According to PBEsol, mercury replacing zinc in At₄Au₂Zn [P-42m] (1 out of 4) has a substitution energy of 0.5 eV.
At the HSE06 level, lithium replacing silver (site 7 of 8) in Ag₈AuIn₃ [P3m1] (1 out of 32) shows a substitution energy of -0.5 eV.
According to r2SCAN+rVV10, Cd substituting for Mg (site 2 of 2) in Mg2Zn3SSe4 [R3m] (1 in 8) has a substitution energy of 1.5 eV.
At the BEEF-vdW level, tantalum replacing vanadium in α-O₄TeV (1 out of 8) (remark: doubtful: it includes the strain energy of another functional's geometry) shows a substitution energy of -1.3 eV.